r2SCAN with HSE06 band edges predicts that a vacancy on the copper sublattice in BaCuScS3 (Cmcm) has a transition level ε(0/−) measured from the VBM of 0.03 eV and a transition level ε(0/−) measured down from the CBM of 1.74 eV.

r2SCAN+rVV10 predicts that C16H14FeN6S4 (011) (P-1) (outermost layer S, subsurface C, H, HS, H, N, C, C2H, H, N and C4H) has an occupied surface-state level above the bulk VBM of 0.23 eV, a depth of empty surface states below the conduction band minimum of 0.16 eV and a direction-averaged surface stress (tensile positive) of 0.1 N/m.

r2SCAN+rVV10 with HSE06 band edges gives fluorine incorporated on the sulfur sublattice in Tl3SbS3 (R3m) (under the most favorable growth conditions for the defect) an energy of defect formation with the Fermi level at the gap centre of 0.37 eV.

HSE06 gives Ca2FeSbO6 (010) (P2_1/c) (outermost layer 2 O, subsurface Ca, from the bulk band edges) a valence band maximum below the vacuum level of 7.36 eV.